Q: What does HSE06 give for the point defect Ir(Hf) in baddeleyite-type HfO2 (net magnetization 0 μB (q = -1), 1 μB (q = -2)) (remark: one charge is never the lowest (negative U))?
A: The (-2/-1) thermodynamic transition level above the valence band edge is 4.74 eV and the (-2/-1) thermodynamic transition level below the conduction band edge is 0.98 eV.

Q: What does LDA give for charge-compensated Al/Ge co-doped polar orthorhombic ZrO2 (Pca2_1) with Al on 6.25% and Ge on 3.12% of cation sites and vacancies on 1.56% of O sites (zero stress, one Zr29Al2GeO63 special quasirandom structure (SQS)) (remark: not checked against measurements; the polar phase is strongly distorted)?
A: The calculated band gap E_g (counting any defect levels) is 3.63 eV.

Task: estimate the harmonic transition-state theory on r2SCAN+rVV10//rev-vdW-DF2 result for the elementary step cyclo[CH(SiI2)CHCHCHCH]* → cyclo[CH(SiI)CHCHCHCH]* + I* over Si-terminated PtSi(011) (lattice parameters b < a < c) (remark: the same calculation in rev-vdW-DF2 missed its lab check on barriers).
Answer: log10(k_f/s⁻¹) at 200 °C 7.9, log10(k_f/s⁻¹) at 300 °C 8.7, log10(k_f/s⁻¹) at 400 °C 9.3 and log10 of the reverse reaction rate per site in s⁻¹ at unit coverages and 300 °C 4.9

Q: What does r2SCAN give for polar orthorhombic (Pca21) Hf0.5Zr0.5O2 with Ce on 25% of the cation sites (stress-free, one quasi-random Hf12Zr12Ce8O64 cell)?
A: The mean static dielectric constant at fixed strain is 30.1, the static dielectric constant for E ∥ a (long axis), clamped cell is 24.7, the static dielectric constant along b at fixed strain is 30.2 and the κ along the polar axis c (static, fixed strain) is 35.3.

Q: What does DD-PBE0 on r2SCAN+rVV10 geometries give for a NaCl-type MgO–CaO superlattice with (111) orientation ((m, n) = (1, 1) cation layers, stress σ = 0, space group R-3m) (remark: not checked against measurements)?
A: The calculated band gap E_g is 7.14 eV.

Task: estimate the r2SCAN result for the I–vacancy complex in Ir in Fm-3m (remark: not checked against measurements; the small cell strains the interstitial, raising its energy).
Answer: log₁₀(N_vac/N_host) for a trapped I fraction of 0.5 at T = 100 °C -129.9, log₁₀(N_vac/N_host) for a trapped I fraction of 0.5 at T = 400 °C -72.6 and log₁₀(N_vac/N_host) for a trapped I fraction of 0.5 at T = 800 °C -46.0

Task: estimate the RPBE//rev-vdW-DF2 result for the surface reaction cyclo[CH(O)CH2CH2CHCHCH](ads) → cyclo[CH(O)CH2CHCHCHCH](ads) + H(ads) on Rh(111) (remark: not checked against measurements).
Answer: reaction energy with each species adsorbed separately 0.00 eV

Task: estimate the r2SCAN-D4/SMD//B3LYP-D4 result for the Si-N bond-breaking step in wet etching of SiCN (modeled by the Si(NH2)3-NHSi(CH3)3 cluster) by liquid water (neat H₂O, associative path, 3 added explicit H₂O) (remark: this method missed its lab check; the change with temperature is unreliable; ωB97M-V's Si-N barriers are far below those from measured etch rates).
Answer: log10 of the Eyring rate constant per bond (s⁻¹) in pure water at 80 °C 1.6 and log10 of the Eyring rate constant per bond (s⁻¹) in pure water at 160 °C 2.0

Q: What does ωB97M-V/SMD//B3LYP-D4 give for Ti(OH)2F–OTi(OH)3 + H3O⁺(aq) (Ti–O acid hydrolysis, TiO2 cluster model) (3 extra explicit H2O, [etchant] = 1 M, hydrolysis pathway) (remark: this method missed its lab check; the metal has fewer neighbors than in many solids, so may react far more easily than its film; the metal may hold too few waters; ωB97M-V's barriers on metals are below measured ones; forms with a further bridge, which can be much lower, were left out)?
A: The gas-phase electronic component of the free-energy barrier at 25 °C is -92.6 kJ/mol, the continuum solvation correction ΔΔG_solv to the free-energy barrier at 25 °C is 49.0 kJ/mol, the contribution of the zero-point energy change to the free energy of activation at 25 °C is 13.1 kJ/mol, the finite-temperature enthalpy correction to the Gibbs free energy barrier (without ZPVE) at 25 °C is -7.1 kJ/mol and the −TΔS contribution to ΔG‡ at 25 °C is 70.5 kJ/mol.

Q: What does HSE06 on r2SCAN+rVV10 geometries give for wurtzite GaN with Sr on 8.33% of the cation sites and Sn on 8.33% of the cation sites (stress-free, one quasi-random Ga40Sr4Sn4N48 cell, lowest unconstrained path found for polarization reversal in 48 formula units) (remark: not checked against measurements)?
A: The switching barrier E_b is 86.3 meV per formula unit.

Task: estimate the optB88-vdW//r2SCAN+rVV10 result for the reaction [C4H7O]* + MoF6 → F* + [C4H7O]MoF5* at a full inhibitor layer of butanal (bound by butanal → C4H7O* + ½ H2; 5.6 per nm²) on bare (100) face of TiN (supercell area of 1.78 nm²) (remark: not checked against measurements; its electronic state is in doubt; other bonds change too).
Answer: ΔE_r for forming the adsorbed products from the non-interacting reactants -2.27 eV

Task: estimate the HISS result for interstitial O in amorphous In-Ga-Zn oxide (In:Ga:Zn = 2:1:1) (at a site where it rests at charge 0 as a peroxide ion, with O bonded to Ga at 2.09 Å, In at 2.29 Å, and O bonded to In at 2.18 Å, In at 2.19 Å, Fermi level at the conduction band minimum, against ½O2) (remark: a learned potential made the glass; not checked against measurements, and a related check on crystals missed; a single hole may be bound too weakly; one site in one model).
Answer: E^f (q = -1) -0.07 eV

Task: estimate the ωB97M-V//ωB97X-D3(BJ) result for gaseous SnFBr3 (name: tribromofluorotin).
Answer: contribution of bromine 4p atomic orbitals to the molecular orbital holding the excess electron in the relaxed anion 53 %, contribution of tin 5s atomic orbitals to the molecular orbital holding the excess electron in the relaxed anion 34 %, contribution of tin 5p atomic orbitals to the molecular orbital holding the excess electron in the relaxed anion 7 % and root-mean-square radius of the excess electron's orbital at the optimized anion geometry 2.5 angstrom

Q: What does transition-state theory on rev-vdW-DF2//r2SCAN+rVV10 give for tricarbonyl(trimethylenemethane)ruthenium adsorbed on a full inhibitor layer of (dimethylamino)trimethylsilane (bound by SiMe3(NMe2) + H* → SiC3H9* + C2H7N; 3.4 per nm²) on amorphous InGaZnO4 with 6.9 OH per nm² (1.16 nm² cell, gas at 10 Pa) (remark: not checked against measurements; one patch of a glass that a learned potential made; the slab has a lower form; with estimated vibrations)?
A: The log₁₀ of the equilibrium fractional surface coverage of the undissociated molecule at 250 °C, reactions excluded is -10.9.

Task: estimate the PBEsol on HSE06 geometries result for the (Hf(Si)–H(i)) defect complex in α-quartz SiO2 (charge state 0, total spin 1/2, approximate point group C1) (remark: this charge is never the stable one).
Answer: total net spin on hydrogen atoms 0.76 electrons, total net spin on hafnium atoms 0.01 electrons, total net spin on oxygen atoms 0.21 electrons and total net spin on silicon atoms 0.01 electrons

Task: estimate the r2SCAN+rVV10 result for a short-circuited IrAl/KNbO3/IrAl (001) heterostructure with Ir-terminated IrAl and with KNbO3 in the tetragonal P4mm phase (ferroelectric thickness 17 cation layers, NbO2 terminal planes, CsCl-structure IrAl contacts strained to match the film, ideally abrupt interfaces, one domain, first layer next to the electrode that P points away from) (remark: not checked against measurements; the electrode is strained by up to 6.1%).
Answer: layer-resolved out-of-plane cation–anion polar shift (cation layer 13) 0.11 angstrom, layer-resolved out-of-plane cation–anion polar shift (cation layer 14) 0.05 angstrom, layer-resolved out-of-plane cation–anion polar shift (cation layer 15) 0.07 angstrom, layer-resolved out-of-plane cation–anion polar shift (cation layer 16) 0.00 angstrom and layer-resolved out-of-plane cation–anion polar shift (cation layer 17) 0.11 angstrom